Calculations on LaZr2TiN5 [Pnma] with DFT (r2SCAN) yield a crystal density of 6.42 g cm⁻³ and a cohesive energy per atom of 6.65 eV per atom.
Calculations on diphosphorus triselenide [P21/c] with r2SCAN+rVV10 yield an atomic volume of 25.3 Å³ per atom.
Calculations on Zn2BeO3 [Cmc21] with DFT (r2SCAN) yield an atomic volume of 9.8 Å³ per atom.
With DFT (r2SCAN), we obtain for yttrium metaborate [Ibam] a ΔHf of -2.97 eV per atom.
With DFT (r2SCAN), we obtain for MgScTiS4 [Pm] (remark: the magnetic order is undecided) a net magnetization of 0.14 μB per atom.
Calculations on Ca8La2SmO9 [Cmmm] with r2SCAN0 yield a ΔHf of -2.84 eV per atom.
Calculations on TiMo3B8 [P21/m] with DFT (r2SCAN) yield a net magnetization of 0.00 μB per atom.
Calculations on GaAl3O6 [P-1] with DFT (r2SCAN) yield a crystal density of 4.27 g cm⁻³, a decomposition energy (negative if stable) of 13 meV per atom and a cohesive energy per atom of 6.06 eV per atom.